First-principles data

[HSE06] CaO (P63/mmc, No. 194): calculated least direct gap = 5.42 eV, density = 3.37 g/cm³, energy above competing phases = 72 meV/atom; vs expt.: CaO (Fm-3m): density = 3.32 g/cm³ (theoretical density); CaO (phase not stated): smallest direct gap = 6.93 eV (85 K, from exciton states)
[PBEsol] Ni5AlTe2 (I4/mmm, No. 139): net moment = 0.00 μB/atom
[r²SCAN+rVV10] BaSr2In4Se5 (P-3m1, No. 164): calculated least direct gap = 1.26 eV
[r2SCAN] MnP-type MoAs: bulk modulus = 179 GPa
[r2SCAN] Ta6V13WS38 (P-3, No. 147): shear modulus = 32 GPa, Young's modulus = 76 GPa
[HSE06] NaHoGe2Te4 (Pbam, No. 55) (remark: 4f levels left out): calculated band gap = 1.17 eV
[HSE06] Ba7Hf4O13(O2)2 (C2/c, No. 15): calculated least direct gap = 5.16 eV
[r2SCAN] ε-Cu3Sb: volume = 14.6 Å³/atom
[r²SCAN+U+rVV10] Cu9O10 (P-1, No. 2): energy of formation = -0.71 eV/atom
[r2SCAN] Co16Ni13 (I-43m, No. 217): bulk modulus = 210 GPa
[r2SCAN] Na3SrNb4O12(101) surface (P42mc, No. 105): surface energy = 1.24 J/m2
[HSE06] Ba8Si2Te7 (P2/c, No. 13): calculated band gap = 1.47 eV
[r2SCAN] Au2Zr5N4 (R-3m): density = 9.58 g/cm³, energy above competing phases = 108 meV/atom, cohesive energy = 6.44 eV/atom, states at Fermi level = 0.36 per eV per atom
[r²SCAN+rVV10] SiN2 (Pa-3): calculated band gap = 5.75 eV
[PBEsol] Ta4W4InSe (I4mm, No. 107): net moment = 0.00 μB/atom
[r²SCAN+rVV10] MgIn2SnN4 (I-4, No. 82): energy of formation = -0.34 eV/atom
[r2SCAN] BaTa2O6 (P-31m, No. 162): volume = 15.7 Å³/atom
[r²SCAN+U] MgMnO2 (R-3m, No. 166): energy of formation = -2.49 eV/atom
[PBEsol] IrPd2Al2Sb (P4/nmm): shear modulus = 50 GPa, Young's modulus = 130 GPa
[r2SCAN] YBiMg2O6(11-20) surface (R3, No. 146), on: anion: adsorption energy of H on an anion = -2.57 eV
[DD-r²SCANH with spin-orbit coupling] orthorhombic LaYO3: excess of the least direct gap over the band gap by DD-r2SCANH = 0.02 eV
[r²SCAN+rVV10] Be3WN4 (P-43m, No. 215): volume = 8.9 Å³/atom
[r2SCAN] Pt3Sc4GeO14 (R-3m, No. 166), neutral missing O atom: change of the net moment by a vacancy = 0.00 μB
[r2SCAN] Cu4S3 (P63/m), face: (1 0 0): surface energy of the lowest termination of (100) = 0.37 J/m²
[r2SCAN] CuHfTe2 (P3m1): energy of formation = -0.45 eV/atom
[the study of a defect (r²SCAN+rVV10, against HSE06's band edges)] Na2PdSe2 (Immm, No. 71), H interstitial defect: defect's formation energy in mid-gap, under the growth that favours it = 1.31 eV
[HSE06] La2OCl4 (P21/m, No. 11): calculated least direct gap = 5.09 eV
[r2SCAN] CaAl3(11-23) surface (P63/mmc, No. 194): surface energy = 0.94 J/m2
[r²SCAN+rVV10] CsScTeSe (P21/m): energy of the cheapest swap of two unlike atoms = 3.34 eV
[r2SCAN] Ce8BiTh3O24 (P3m1, No. 156) (remark: the magnetic order is undecided): largest atomic moment = 0.14 μB, magnetisation = 0.02 T
[HSE06] Li13Zn4N7 (R3m, No. 160): calculated band gap = 1.63 eV
[HSE06] Sb2Si2O7 (C2/m, No. 12): calculated least direct gap = 3.46 eV